| compound | symmetry | method | remark | ΔEf [eV per atom] |
|---|---|---|---|---|
| monoclinic Hg2Zn2STe3 | Pm | WC | doubtful: it includes the strain energy of another functional's geometry | -0.26 |
| rhombohedral Ti2NbV3N6 | R3 | vdW-DF-cx | doubtful: it includes the strain energy of another functional's geometry | -1.36 |